Computed values

formula  space group  case  functional  long-wave refractive index by independent particles  long-wave birefringence by independent particles
Cs2Sn2O3  I4/mmm  gap: G0W0, wavelength: 589, thickness: 500  r²SCAN+rVV10 with independent particles and G0W0's gap, at long wavelengths  1.97  0.008
Rb6W2MoO12  C2/m  gap: HSE06, wavelength: 500, thickness: 500  r²SCAN with independent particles and HSE06's gap, at long wavelengths  1.71  0.015
RbNbSeS2  Cmc21  gap: HSE06, wavelength: 589, thickness: 500  r²SCAN with independent particles and HSE06's gap, at long wavelengths  2.75  0.754
Ca2(O2)F2  P-3m1  gap: HSE06, wavelength: 589, thickness: 500  r²SCAN with independent particles and HSE06's gap, at long wavelengths  1.57  0.073
Cs2NaSb  P63/mmc  gap: own, wavelength: 589, thickness: 500  r²SCAN with independent particles and r²SCAN's gap, at long wavelengths  2.64  0.103
TlAsF6  R-3  gap: HSE06, wavelength: 589, thickness: 500  r²SCAN with independent particles and HSE06's gap, at long wavelengths  1.58  0.009
GeICl  P21/m  gap: HSE06, wavelength: 589, thickness: 500  r²SCAN with independent particles and HSE06's gap, at long wavelengths  2.27  0.691
AgTcO2F4  P-421m  gap: HSE06, wavelength: 589, thickness: 500  r²SCAN with independent particles and HSE06's gap, at long wavelengths  1.96  0.024
Na2GeS3  Pnma  gap: HSE06, wavelength: 589, thickness: 500  r²SCAN with independent particles and HSE06's gap, at long wavelengths  2.06  0.042
Tl2Te3  C2/c  gap: own, wavelength: 589, thickness: 500  r²SCAN+rVV10 with independent particles and r²SCAN+rVV10's gap, at long wavelengths  4.35  0.666
Cs2CrCl6  I4/mmm  gap: HSE06, wavelength: 589, thickness: 500  r²SCAN+rVV10 with independent particles and HSE06's gap, at long wavelengths  1.97  0.197
BaTeI  C2/m  gap: HSE06, wavelength: 589, thickness: 500  r²SCAN with independent particles and HSE06's gap, at long wavelengths  2.75  0.708
Ra2ZrSe4  I4/mmm  gap: HSE06, wavelength: 589, thickness: 500  r²SCAN+rVV10 with independent particles and HSE06's gap, at long wavelengths  2.72  0.119
SbI2Cl  Immm  gap: HSE06, wavelength: 589, thickness: 500  r²SCAN with independent particles and HSE06's gap, at long wavelengths  2.86  0.146
RbBaLaTi3O9  Cm  gap: HSE06, wavelength: 1550, thickness: 500  r²SCAN with independent particles and HSE06's gap, at long wavelengths  2.22  0.053
Ba3LuSb2O9  Immm  gap: G0W0, wavelength: 285, thickness: 500  r²SCAN with independent particles and G0W0's gap, at long wavelengths  2.05  0.015